Computed values

PBEsol on HSE06 geometries gives the Li_Ga–Sc_Ga complex in wurtzite gallium nitride (charge 0, spin 1, about Cs symmetry, nucleus: Li with 4 N at 1.93 to 2.22 Å, part of the defect, 2.22 Å from the atom with the most spin) an isotropic ⁷Li hyperfine coupling a of -5.46 MHz, an axial ⁷Li hyperfine coupling b (A∥ = a + 2b) of -0.79 MHz, a quadrupole coupling eQVzz/h of ⁷Li of 0.24 MHz and a net spin on the atom (in its Voronoi cell) of 0.040 electrons.

hybrid DFT (HSE06) predicts that Zn on Ga's site next to interstitial Li in β-Ga2O3 (space group C2/m) (charge +2, spin 1, on the Ga site with 4 O at a mean 1.84 Å, about Cs symmetry, nucleus: Li with 4 O at 1.87 to 1.97 Å, 1 Zn at 2.50 Å and 1 Ga at 2.51 Å, part of the defect, 1.89 Å from the atom with the most spin) has an isotropic ⁷Li hyperfine coupling a of -0.63 MHz, an axial ⁷Li hyperfine coupling b (A∥ = a + 2b) of 2.27 MHz, a quadrupole coupling eQVzz/h of ⁷Li of 0.20 MHz, a field-gradient asymmetry η of 0.74 and a net spin on the atom (in its Voronoi cell) of 0.006 electrons.

hybrid DFT (HSE06) predicts that the Ga_Al–Li_Al complex in wurtzite aluminum nitride (charge -1, spin 1/2, about Cs symmetry, nucleus: Li with 4 N at 1.95 to 2.36 Å, part of the defect, 2.36 Å from the atom with the most spin) has an isotropic ⁷Li hyperfine coupling a of -7.21 MHz, an axial ⁷Li hyperfine coupling b (A∥ = a + 2b) of 2.62 MHz, a quadrupole coupling eQVzz/h of ⁷Li of -0.41 MHz, a field-gradient asymmetry η of 0.01, a net spin on the atom (in its Voronoi cell) of 0.018 electrons and a net s spin on the atom (in its PAW sphere) of -0.001 electrons.